Calculated properties

At the r2SCAN+rVV10 level, Rb4Np3PuSe8 in R-3m shows a Np magnetic moment of 3.75 Bohr magnetons and a Pu magnetic moment of 4.89 Bohr magnetons. According to r2SCAN meta-GGA, ZrPu₂Li₃S₆ in C2/m has a Pu magnetic moment of 4.86 Bohr magnetons and a Zr magnetic moment of 0.25 Bohr magnetons.